DFT results

transition-state theory on r²SCAN+rVV10 predicts that MoO2Br2 adsorbed on a full inhibitor layer of bis(dimethylamino)dimethylsilane (bound by SiMe2(NMe2)2 → SiC4H12N* + C2H6N*; 1.1 per nm²), less one molecule per cell, on clean TiN(100) (1.78 nm² cell) (remark: not checked against measurements; its electronic state is in doubt; with estimated vibrations) has an Arrhenius activation energy for molecular desorption (400 °C) of 5.04 eV, a log10 of the pre-exponential for desorption of the adsorbed molecule without reaction, in s⁻¹, at 400 °C of 19.1, a log10 of the rate constant for non-dissociative desorption in s⁻¹ at 250 °C of -29.5, a log10 of the rate constant for non-dissociative desorption in s⁻¹ at 400 °C of -18.6 and a log10 of the rate constant for non-dissociative desorption in s⁻¹ at 550 °C of -11.8.
transition-state theory on HSE06-D3(BJ)//r²SCAN+rVV10 predicts that (diethylamino)trimethylsilane adsorbed on a-Al2O3 with a surface OH coverage of 7.2 per nm² (1.11 nm² cell) (remark: not checked against measurements; one patch of a glass that a learned potential made; the slab has a lower form) has an Arrhenius activation energy for molecular desorption (250 °C) of 1.09 eV, a log10 of the rate constant for non-dissociative desorption in s⁻¹ at 150 °C of 5.9, a log10 of the rate constant for non-dissociative desorption in s⁻¹ at 250 °C of 8.4, a log10 of the rate constant for non-dissociative desorption in s⁻¹ at 350 °C of 10.1 and a log10 of the rate constant for non-dissociative desorption in s⁻¹ at 450 °C of 11.3.
transition-state theory on rev-vdW-DF2//r²SCAN+rVV10 gives MoCl5 adsorbed on a full inhibitor layer of 3-hexyne (bound by hexyne → C6H9* + ½ H2; 3.4 per nm²), less one molecule per cell, on bare Co(0001) (1.47 nm² cell) (remark: not checked against measurements; with estimated vibrations) an Arrhenius activation energy for molecular desorption (400 °C) of 2.22 eV, a log10 of the rate constant for non-dissociative desorption in s⁻¹ at 250 °C of -3.5, a log10 of the rate constant for non-dissociative desorption in s⁻¹ at 400 °C of 1.3 and a log10 of the rate constant for non-dissociative desorption in s⁻¹ at 550 °C of 4.3.
transition-state theory on rev-vdW-DF2//r²SCAN+rVV10 gives HfCl4 adsorbed on a full inhibitor layer of aniline (bound by aniline → C6H6N* + H*; 1.4 per nm²), less one molecule per cell, on dehydrated surface of amorphous SiO2 bearing strained, exposed Si centers and 1.4 free OH groups per square nanometer (1.45 nm² cell) (remark: not checked against measurements; one patch of a glass that a learned potential made; the slab has a lower form; with estimated vibrations) an Arrhenius activation energy for molecular desorption (250 °C) of 1.15 eV, a log10 of the rate constant for non-dissociative desorption in s⁻¹ at 150 °C of 3.8, a log10 of the rate constant for non-dissociative desorption in s⁻¹ at 250 °C of 6.5 and a log10 of the rate constant for non-dissociative desorption in s⁻¹ at 350 °C of 8.2.
transition-state theory on ωB97M-V//r²SCAN+rVV10 predicts that HfCl4 adsorbed on a full inhibitor layer of butylphosphonic acid (bound by BuPO3H2 + OH* → PC4H10O3* + H2O; 3.3 per nm²) on amorphous HfO2 with 6.7 OH per nm² (1.19 nm² cell) (remark: not checked against measurements; it binds more strongly between the inhibitors; one patch of a glass that a learned potential made; rates may be too high at low temperature; with estimated vibrations) has an Arrhenius activation energy for molecular desorption (250 °C) of 1.50 eV, a log10 of the rate constant for non-dissociative desorption in s⁻¹ at 150 °C of -0.5, a log10 of the rate constant for non-dissociative desorption in s⁻¹ at 250 °C of 3.0 and a log10 of the rate constant for non-dissociative desorption in s⁻¹ at 350 °C of 5.3.
transition-state theory on r²SCAN+rVV10 predicts that H2O adsorbed on a full inhibitor layer of acetic acid (bound by AcOH + NH2* → C2H3O2* + NH3; 4.3 per nm²) on amorphous Si3N4 film surface with NH2 and NH site densities of 4.3 and 4.3 nm⁻², respectively (1.16 nm² cell) (remark: this method missed its lab check on layers' densities and losses; one patch of a glass that a learned potential made; the slab has a lower form) has an Arrhenius activation energy for molecular desorption (250 °C) of 0.52 eV, a log10 of the pre-exponential for desorption of the adsorbed molecule without reaction, in s⁻¹, at 250 °C of 15.9, a log10 of the rate constant for non-dissociative desorption in s⁻¹ at 150 °C of 9.6, a log10 of the rate constant for non-dissociative desorption in s⁻¹ at 250 °C of 10.8, a log10 of the rate constant for non-dissociative desorption in s⁻¹ at 350 °C of 11.6 and a log10 of the rate constant for non-dissociative desorption in s⁻¹ at 450 °C of 12.2.
transition-state theory on rev-vdW-DF2//r²SCAN+rVV10 gives RuO4 adsorbed on amorphous Si2N2O substrate exposing 1.7 NH2, 3.4 OH and 3.4 NH sites per square nanometer (1.18 nm² cell) (remark: not checked against measurements; an electron probably moves on adsorption; one patch of a glass that a learned potential made; the slab has a lower form) an Arrhenius activation energy for molecular desorption (250 °C) of 0.30 eV, a log10 of the rate constant for non-dissociative desorption in s⁻¹ at 150 °C of 11.6, a log10 of the rate constant for non-dissociative desorption in s⁻¹ at 250 °C of 12.3, a log10 of the rate constant for non-dissociative desorption in s⁻¹ at 350 °C of 12.8 and a log10 of the rate constant for non-dissociative desorption in s⁻¹ at 450 °C of 13.1.
transition-state theory on optB88-vdW//r²SCAN+rVV10 predicts that HfCl4 adsorbed on a full inhibitor layer of acetic acid (bound by AcOH → C2H3O2* + ½ H2; 6.7 per nm²), less one molecule per cell, on clean Cu(111) surface (1.48 nm² cell) (remark: not checked against measurements; the inhibitors move aside, over an unknown barrier; with estimated vibrations) has an Arrhenius activation energy for molecular desorption (250 °C) of 2.02 eV, a log10 of the rate constant for non-dissociative desorption in s⁻¹ at 150 °C of -7.2, a log10 of the rate constant for non-dissociative desorption in s⁻¹ at 250 °C of -2.6 and a log10 of the rate constant for non-dissociative desorption in s⁻¹ at 350 °C of 0.5.
transition-state theory on r²SCAN+rVV10 predicts that tricarbonyl(2,3-dimethylbutadiene)ruthenium adsorbed on native cobalt oxide, modelled as wurtzite CoO(0001) with 5.7 bridging OH/nm² (1.40 nm² cell) (remark: not checked against measurements) has an Arrhenius activation energy for molecular desorption (250 °C) of 0.68 eV, a log10 of the pre-exponential for desorption of the adsorbed molecule without reaction, in s⁻¹, at 250 °C of 17.8, a log10 of the rate constant for non-dissociative desorption in s⁻¹ at 150 °C of 9.7, a log10 of the rate constant for non-dissociative desorption in s⁻¹ at 250 °C of 11.3, a log10 of the rate constant for non-dissociative desorption in s⁻¹ at 350 °C of 12.3 and a log10 of the rate constant for non-dissociative desorption in s⁻¹ at 450 °C of 13.0.
transition-state theory on optB88-vdW//r²SCAN+rVV10 predicts that tetrakis(dimethylamido)zirconium adsorbed on clean W(110) surface (1.13 nm² cell) (remark: not checked against measurements) has an Arrhenius activation energy for molecular desorption (250 °C) of 3.49 eV, a log10 of the rate constant for non-dissociative desorption in s⁻¹ at 150 °C of -17.4, a log10 of the rate constant for non-dissociative desorption in s⁻¹ at 250 °C of -9.4, a log10 of the rate constant for non-dissociative desorption in s⁻¹ at 350 °C of -4.1 and a log10 of the rate constant for non-dissociative desorption in s⁻¹ at 450 °C of -0.2.
transition-state theory on r²SCAN+rVV10 gives tricarbonyl(trimethylenemethane)ruthenium adsorbed on a full inhibitor layer of butylphosphonic acid (bound by BuPO3H2 + OH* → PC4H10O3* + H2O; 1.4 per nm²), less one molecule per cell, on amorphous WO3 with 4.1 OH per nm² (a model of tungsten's native oxide) (1.46 nm² cell) (remark: not checked against measurements; one patch of a glass that a learned potential made; with estimated vibrations) an Arrhenius activation energy for molecular desorption (250 °C) of 0.64 eV, a log10 of the pre-exponential for desorption of the adsorbed molecule without reaction, in s⁻¹, at 250 °C of 17.6, a log10 of the rate constant for non-dissociative desorption in s⁻¹ at 150 °C of 9.9, a log10 of the rate constant for non-dissociative desorption in s⁻¹ at 250 °C of 11.4 and a log10 of the rate constant for non-dissociative desorption in s⁻¹ at 350 °C of 12.4.
transition-state theory on rev-vdW-DF2//r²SCAN+rVV10 gives tricarbonyl(trimethylenemethane)ruthenium adsorbed on a full inhibitor layer of bis(dimethylamino)dimethylsilane (bound by SiMe2(NMe2)2 + H* → SiC4H12N* + C2H7N; 2.0 per nm²), less one molecule per cell, on a-TiO2 with a surface OH coverage of 4.1 per nm² (1.46 nm² cell) (remark: not checked against measurements; one patch of a glass that a learned potential made; with estimated vibrations) an Arrhenius activation energy for molecular desorption (250 °C) of 0.50 eV, a log10 of the rate constant for non-dissociative desorption in s⁻¹ at 150 °C of 11.6 and a log10 of the rate constant for non-dissociative desorption in s⁻¹ at 250 °C of 12.8.